1. Sr6RhGa2(10-10) surface (P-62m), d_slab = 7.6 Å: r²SCAN theoretical band gap 0.0 eV